Simulation summary

[r2SCAN+rVV10 with HSE06 band edges] SnS on WTeSe (remark: this method failed a lab check: barrier for holes): hole barrier from the lower sheet into the upper = -0.256 eV
[DFT-PBEsol] kappa-phase W₄Hf₉B: shear modulus = 69 GPa, Young's modulus = 180 GPa